First-principles data

Q: What does HSE06 on r²SCAN+rVV10 geometries give for Al:HfO2 in the antipolar Pbca phase, 6.25 cation% Al, with compensating V_O on 1.56% of O sites (epitaxial constraint: polar phase (001), biaxial strain -1%, orientation of lowest energy for this phase, 1 SQS, Hf30Al2O63) (remark: not checked against measurements)?
A: The energy relative to the polar Pca21 film is -2.0 meV per formula unit.

Q: What does DFT-PBEsol give for monoclinic (P21/c) HfO2 (clamped to the polar phase's (011) plane at +1% biaxial strain, in its own lowest orientation) (remark: not checked against measurements)?
A: The energy relative to the polar Pca21 film is 61.1 meV per formula unit.

Q: What does DFT-PBEsol give for Si-doped monoclinic ZrO2 (P21/c) with 6.25% of cation sites substituted (epitaxial constraint: polar phase (111), biaxial strain 0%, orientation of lowest energy for this phase, 1 SQS, Zr30Si2O64) (remark: not checked against measurements; the monoclinic phase is strongly distorted)?
A: The energy relative to the polar Pca21 film is 15.8 meV per formula unit.

Task: estimate the HSE06 on r²SCAN+rVV10 geometries result for vacancy-compensated Al-doped ZrO2 (monoclinic, P21/c) with 6.25% Al on cation sites and 1.56% vacancies on O sites (epitaxial constraint: polar phase (001), biaxial strain -3%, orientation of lowest energy for this phase, 1 SQS, Zr30Al2O63) (remark: not checked against measurements).
Answer: energy relative to the polar Pca21 film -46.4 meV per formula unit

Q: What does r²SCAN+rVV10 give for vacancy-compensated Sc-doped Hf0.5Zr0.5O2 (monoclinic, P21/c) with 6.25% Sc on cation sites and 1.56% vacancies on O sites (epitaxial constraint: polar phase (111), biaxial strain 0%, orientation of lowest energy for this phase, 1 SQS, Hf15Zr15Sc2O63) (remark: not checked against measurements; the monoclinic phase is strongly distorted)?
A: The energy relative to the polar Pca21 film is 43.3 meV per formula unit.

Q: What does HSE06 on r²SCAN+rVV10 geometries give for Ti-doped monoclinic Hf0.5Zr0.5O2 (P21/c) with 6.25% of cation sites substituted (epitaxial constraint: polar phase (001), biaxial strain 0%, orientation of lowest energy for this phase, 1 SQS, Hf15Zr15Ti2O64) (remark: not checked against measurements)?
A: The energy relative to the polar Pca21 film is -57.2 meV per formula unit.

Task: estimate the HSE06 on r²SCAN+rVV10 geometries result for vacancy-compensated Y-doped Hf0.5Zr0.5O2 (monoclinic, P21/c) with 6.25% Y on cation sites and 1.56% vacancies on O sites (epitaxial constraint: polar phase (001), biaxial strain -3%, orientation of lowest energy for this phase, 1 SQS, Hf15Zr15Y2O63) (remark: not checked against measurements).
Answer: energy relative to the polar Pca21 film -35.7 meV per formula unit

Task: estimate the DFT (r2SCAN) result for calcium-doped o-HfO2 (Pbcn), dopant content 3.12% of cation sites, compensating oxygen-vacancy content 1.56% of oxygen sites (epitaxial constraint: polar phase (001), biaxial strain -3%, orientation of lowest energy for this phase, 1 SQS, Hf31CaO63) (remark: not checked against measurements).
Answer: energy relative to the polar Pca21 film -20.5 meV per formula unit

Task: estimate the DFT-PBEsol result for monoclinic (P21/c) Hf0.5Zr0.5O2 (clamped to the polar phase's (001) plane at -1% biaxial strain, in its own lowest orientation, one quasi-random Hf16Zr16O64 cell) (remark: not checked against measurements).
Answer: energy relative to the polar Pca21 film -48.0 meV per formula unit

Q: What does r²SCAN+rVV10 give for Ba-doped polar orthorhombic HfO2 (Pca2₁) with Ba on 3.12% of cation sites and charge-compensating vacancies on 1.56% of O sites (epitaxial constraint: polar phase (111), biaxial strain +2%, orientation of lowest energy for this phase, 1 SQS, Hf31BaO63) (remark: not checked against measurements)?
A: The energy relative to the polar Pca21 film is 0.0 meV per formula unit.

Task: estimate the DFT (r2SCAN) result for polar orthorhombic (Pca21) Hf0.5Zr0.5O2 with Mg on 3.12% of the cation sites and compensating vacancies on 1.56% of the O sites (clamped to the polar phase's (111) plane at 0% biaxial strain, in its own lowest orientation, one quasi-random Zr16Hf15MgO63 cell) (remark: not checked against measurements).
Answer: energy relative to the polar Pca21 film 0.0 meV per formula unit

Q: What does HSE06 on r²SCAN+rVV10 geometries give for monoclinic (P21/c) ZrO2 with Mg on 3.12% of the cation sites and compensating vacancies on 1.56% of the O sites (clamped to the polar phase's (001) plane at +1% biaxial strain, in its own lowest orientation, one quasi-random Zr31MgO63 cell) (remark: not checked against measurements)?
A: The energy relative to the polar Pca21 film is -54.4 meV per formula unit.

Task: estimate the HSE06 on r²SCAN+rVV10 geometries result for tetragonal (P42/nmc) Hf0.5Zr0.5O2 with Ca on 3.12% of the cation sites and compensating vacancies on 1.56% of the O sites (clamped to the polar phase's (001) plane at -1% biaxial strain, in its own lowest orientation, one quasi-random Zr16Hf15CaO63 cell) (remark: the same calculation in r2SCAN+rVV10 missed its lab check).
Answer: energy relative to the polar Pca21 film 37.5 meV per formula unit

Task: estimate the DFT (r2SCAN) result for tetragonal Hf0.5Zr0.5O2:Si (P42/nmc, Si at 6.25% of cations) (epitaxial constraint: polar phase (111), biaxial strain -1%, orientation of lowest energy for this phase, 1 SQS, Hf15Zr15Si2O64) (remark: the same calculation in r2SCAN+rVV10 missed its lab check; the tetragonal cell is distorted, and is tetragonal only on average).
Answer: energy relative to the polar Pca21 film -38.9 meV per formula unit

Q: What does DFT (LDA) give for Ca-doped polar orthorhombic ZrO2 (Pca2₁) with Ca on 3.12% of cation sites and charge-compensating vacancies on 1.56% of O sites (epitaxial constraint: polar phase (111), biaxial strain -1%, orientation of lowest energy for this phase, 1 SQS, Zr31CaO63) (remark: not checked against measurements)?
A: The energy relative to the polar Pca21 film is 0.0 meV per formula unit.

Task: estimate the DFT (r2SCAN) result for charge-compensated Ba-doped tetragonal ZrO2 (P42/nmc) with Ba on 3.12% of cation sites and vacancies on 1.56% of O sites (epitaxial constraint: polar phase (001), biaxial strain 0%, orientation of lowest energy for this phase, 1 SQS, Zr31BaO63) (remark: the same calculation in r2SCAN+rVV10 missed its lab check; the tetragonal cell has distorted in this method).
Answer: energy relative to the polar Pca21 film 32.4 meV per formula unit

Q: What does r²SCAN+rVV10 give for La:Hf0.5Zr0.5O2 in the antipolar Pbca phase, 6.25 cation% La, with compensating V_O on 1.56% of O sites (epitaxial constraint: polar phase (111), biaxial strain +2%, orientation of lowest energy for this phase, 1 SQS, Hf15Zr15La2O63) (remark: not checked against measurements)?
A: The energy relative to the polar Pca21 film is -9.8 meV per formula unit.

Task: estimate the HSE06 on r²SCAN+rVV10 geometries result for Gd-doped polar orthorhombic Hf0.5Zr0.5O2 (Pca2₁) with Gd on 6.25% of cation sites and charge-compensating vacancies on 1.56% of O sites (epitaxial constraint: polar phase (001), biaxial strain 0%, orientation of lowest energy for this phase, 1 SQS, Hf15Zr15Gd2O63) (remark: not checked against measurements).
Answer: energy relative to the polar Pca21 film 0.0 meV per formula unit

Task: estimate the DFT-PBEsol result for tetragonal HfO2:Ce (P42/nmc, Ce at 6.25% of cations) (epitaxial constraint: polar phase (111), biaxial strain +3%, orientation of lowest energy for this phase, 1 SQS, Hf30Ce2O64) (remark: the same calculation in r2SCAN+rVV10 missed its lab check; the tetragonal cell is distorted, and is tetragonal only on average).
Answer: energy relative to the polar Pca21 film 2.0 meV per formula unit

Q: What does DFT-PBEsol give for Ge-doped monoclinic ZrO2 (P21/c) with 6.25% of cation sites substituted (epitaxial constraint: polar phase (111), biaxial strain +2%, orientation of lowest energy for this phase, 1 SQS, Zr30Ge2O64) (remark: not checked against measurements; the polar phase is strongly distorted)?
A: The energy relative to the polar Pca21 film is -3.3 meV per formula unit.

Q: What does DFT (LDA) give for Sr-doped polar orthorhombic HfO2 (Pca2₁) with Sr on 3.12% of cation sites and charge-compensating vacancies on 1.56% of O sites (epitaxial constraint: polar phase (001), biaxial strain -2%, orientation of lowest energy for this phase, 1 SQS, Hf31SrO63) (remark: not checked against measurements)?
A: The energy relative to the polar Pca21 film is -24.5 meV per formula unit.

Q: What does r²SCAN+rVV10 give for charge-compensated Mg-doped tetragonal HfO2 (P42/nmc) with Mg on 3.12% of cation sites and vacancies on 1.56% of O sites (epitaxial constraint: polar phase (001), biaxial strain 0%, orientation of lowest energy for this phase, 1 SQS, Hf31MgO63) (remark: this method missed its lab check; the tetragonal cell is distorted, and is tetragonal only on average)?
A: The energy relative to the polar Pca21 film is 61.6 meV per formula unit.

Task: estimate the DFT-PBEsol result for Ce-doped monoclinic Hf0.5Zr0.5O2 (P21/c) with 6.25% of cation sites substituted (epitaxial constraint: polar phase (111), biaxial strain 0%, orientation of lowest energy for this phase, 1 SQS, Hf15Zr15Ce2O64) (remark: not checked against measurements; the monoclinic phase is strongly distorted).
Answer: energy relative to the polar Pca21 film 36.5 meV per formula unit

Q: What does DFT (r2SCAN) give for polar orthorhombic (Pca21) HfO2 with Si on 6.25% of the cation sites (clamped to the polar phase's (001) plane at -3% biaxial strain, in its own lowest orientation, one quasi-random Hf30Si2O64 cell) (remark: not checked against measurements)?
A: The energy relative to the polar Pca21 film is -8.2 meV per formula unit.

Q: What does HSE06 on r²SCAN+rVV10 geometries give for monoclinic (P21/c) Hf0.5Zr0.5O2 with Ge on 6.25% of the cation sites (clamped to the polar phase's (001) plane at 0% biaxial strain, in its own lowest orientation, one quasi-random Hf15Zr15Ge2O64 cell) (remark: not checked against measurements)?
A: The energy relative to the polar Pca21 film is -34.4 meV per formula unit.

Q: What does HSE06 on r²SCAN+rVV10 geometries give for ZrO2:Ti (Pca2₁, Ti on 6.25% of cation sites) (epitaxial constraint: polar phase (001), biaxial strain +1%, orientation of lowest energy for this phase, 1 SQS, Zr30Ti2O64) (remark: not checked against measurements)?
A: The energy relative to the polar Pca21 film is -4.4 meV per formula unit.

Task: estimate the HSE06 on r²SCAN+rVV10 geometries result for Ce-doped antipolar orthorhombic Pbca ZrO2 with 6.25% of the cation sites occupied by Ce (epitaxial constraint: polar phase (111), biaxial strain -3%, orientation of lowest energy for this phase, 1 SQS, Zr30Ce2O64) (remark: not checked against measurements).
Answer: energy relative to the polar Pca21 film -6.0 meV per formula unit

Task: estimate the r²SCAN+rVV10 result for Y:ZrO2 in the antipolar Pbca phase, 6.25 cation% Y, with compensating V_O on 1.56% of O sites (epitaxial constraint: polar phase (111), biaxial strain -3%, orientation of lowest energy for this phase, 1 SQS, Zr30Y2O63) (remark: not checked against measurements).
Answer: energy relative to the polar Pca21 film -10.1 meV per formula unit

Task: estimate the r²SCAN+rVV10 result for Pca2₁ ZrO2 (on a (001) polar-phase template at 0% epitaxial strain, each phase in its own minimum-energy orientation) (remark: not checked against measurements).
Answer: energy relative to the polar Pca21 film 0.0 meV per formula unit

Q: What does DFT (LDA) give for Sc-doped polar orthorhombic ZrO2 (Pca2₁) with Sc on 6.25% of cation sites and charge-compensating vacancies on 1.56% of O sites (epitaxial constraint: polar phase (001), biaxial strain -2%, orientation of lowest energy for this phase, 1 SQS, Zr30Sc2O63) (remark: not checked against measurements)?
A: The energy relative to the polar Pca21 film is -25.9 meV per formula unit.

Q: What does r²SCAN+rVV10 give for Al:Hf0.5Zr0.5O2 in the antipolar Pbca phase, 6.25 cation% Al, with compensating V_O on 1.56% of O sites (epitaxial constraint: polar phase (111), biaxial strain +2%, orientation of lowest energy for this phase, 1 SQS, Hf15Zr15Al2O63) (remark: not checked against measurements)?
A: The energy relative to the polar Pca21 film is 6.9 meV per formula unit.

Q: What does HSE06 on r²SCAN+rVV10 geometries give for Y+Ta co-substituted ZrO2 with the tetragonal P42/nmc structure (cation-site fractions: 6.25% Y, 6.25% Ta) (epitaxial constraint: polar phase (001), biaxial strain -2%, orientation of lowest energy for this phase, 1 SQS, Zr28Y2Ta2O64) (remark: the same calculation in r2SCAN+rVV10 missed its lab check)?
A: The energy relative to the polar Pca21 film is 11.1 meV per formula unit.